- SrPdBi2O6 [R3], Si substituting for Bi (site 2 of 2), 1 in 8: SCAN+rVV10 (remark: doubtful: it includes the strain energy of another functional's geometry) substitution energy -3.07 eV
- SrCoGa₅ [No. 123], La-on-Sr substitution, on 1 of 4 sublattice sites: PET-OMAD-S (machine-learned potential) substitution energy -1.03 eV
- CuInTe₂ [No. 122], Zn-on-Cu substitution, on 1 of 8 sublattice sites: r²SCAN+D3(BJ)-ATM substitution energy 0.29 eV
- Ag₃BiSe₄ [No. 121], Mg-on-Ag substitution (site 1 of 2), on 1 of 12 sublattice sites: r²SCAN+SOC (remark: doubtful: it includes the strain energy of another functional's geometry) substitution energy -2.58 eV
- ScIn₂GaN₄ [No. 8], Zr-on-Sc substitution, on 1 of 4 sublattice sites: r²SCAN+D3(BJ) substitution energy 1.69 eV
- ordered Ba₀.₅Ca₀.₅ [No. 166], Y-on-Ca substitution, on 1 of 16 sublattice sites: vdW-DF2 (remark: doubtful: it includes the strain energy of another functional's geometry) substitution energy 0.64 eV
- HfSnS₂Te₂ [No. 8], Se-on-Te substitution (site 3 of 3), on 1 of 12 sublattice sites: r2SCAN meta-GGA substitution energy -0.71 eV
- D019 WIr₃, Zr-on-W substitution, on 1 of 6 sublattice sites: r²SCAN+rVV10 substitution energy -1.95 eV
- Ta₂WMo₂Si₃ [No. 15], Hf-on-Ta substitution, on 1 of 8 sublattice sites: MACE-MPA-0 (machine-learned potential) substitution energy -0.39 eV
- Sr2SiS4 [P21/m], Te substituting for S (site 2 of 3), 1 in 16: PET-OMat-S (machine-learned potential) substitution energy 1.16 eV
- HfGeO₄ [No. 15], P-on-O substitution, on 1 of 16 sublattice sites: DFT (PBEsol) substitution energy 7.30 eV
- Y₅As₃ [No. 162], Si-on-As substitution, on 1 of 18 sublattice sites: PET-OMAD-S (machine-learned potential) substitution energy 1.05 eV
- Mg₆LaIn₂ [No. 123], Cd-on-In substitution, on 1 of 8 sublattice sites: BLYP substitution energy -0.02 eV
- Zr5Al3N [P63/mcm], C substituting for N, 1 in 4: HSE06 hybrid DFT (remark: doubtful: it includes the strain energy of another functional's geometry) substitution energy 1.95 eV
- Hf₅TiN₆ [No. 187], Nb-on-Hf substitution (site 3 of 3), on 1 of 20 sublattice sites: DFT (PBEsol) substitution energy 1.10 eV
- CaScAu4Al2 [R-3m], Sn substituting for Al, 1 in 8: PET-MAD-S 1.6 (machine-learned potential) substitution energy 0.38 eV
- β-WB, Al-on-B substitution, on 1 of 14 sublattice sites: HSE06 hybrid DFT substitution energy 2.99 eV
- MnFe [No. 187], Cr-on-Fe substitution, on 1 of 18 sublattice sites: HSE06 hybrid DFT substitution energy -0.36 eV
- BaCuBi [No. 187], Cd-on-Cu substitution, on 1 of 8 sublattice sites: vdW-DF2 (remark: doubtful: it includes the strain energy of another functional's geometry) substitution energy 0.16 eV
- ordered Cu₂Te₀.₅Se₂.₅ [No. 59], As-on-Se substitution (next to 4 Cu), on 1 of 20 sublattice sites: HSE06 hybrid DFT (remark: doubtful: it includes the strain energy of another functional's geometry) substitution energy 0.77 eV
- YNiIn₂ [No. 63], Co-on-Ni substitution, on 1 of 8 sublattice sites: HSE06 hybrid DFT substitution energy 1.35 eV
- CdHg₂STe₂ [No. 44], Sb-on-Hg substitution (next to 4 Te), on 1 of 10 sublattice sites: r2SCAN meta-GGA substitution energy 1.72 eV
- TiAl₂ [No. 141], W-on-Al substitution (next to 8 Al and 4 Ti), on 1 of 16 sublattice sites: BEEF-vdW (remark: doubtful: it includes the strain energy of another functional's geometry) substitution energy 1.02 eV
- WMoGe₂Si₂ [No. 38], Zr-on-W substitution, on 1 of 6 sublattice sites: DFT (PBEsol) substitution energy -0.34 eV
- hexagonal Ti₅Si₃, Li-on-Ti substitution (15-fold site), on 1 of 20 sublattice sites: r²SCAN+rVV10 substitution energy 1.77 eV
- RaS2 [C2/c], As substituting for S, 1 in 16: HSE06 hybrid DFT substitution energy 1.76 eV
- vysotskite (PdS), Li-on-Pd substitution (site 3 of 3), on 1 of 16 sublattice sites: DFT (PBEsol) substitution energy -0.30 eV
- RbKNaSb [No. 164], As-on-Sb substitution, on 1 of 8 sublattice sites: AM05 (remark: doubtful: it includes the strain energy of another functional's geometry) substitution energy 0.30 eV
- CaAgRhH6 [F-43m], Na substituting for Ca, 1 in 8: r2SCAN meta-GGA substitution energy 3.80 eV
- Ru₂PtGa₃ [No. 123], Co-on-Ru substitution, on 1 of 8 sublattice sites: r²SCAN+rVV10 (remark: doubtful) substitution energy 0.50 eV
- In₄GaP₂Sb₃ [No. 1], Zn-on-In substitution (site 1 of 4), on 1 of 16 sublattice sites: mBEEF (remark: doubtful: it includes the strain energy of another functional's geometry) substitution energy 0.44 eV
- B2 TiRu [No. 221], Fe-on-Ru substitution, on 1 of 16 sublattice sites: SevenNet-0 (machine-learned potential) substitution energy 0.78 eV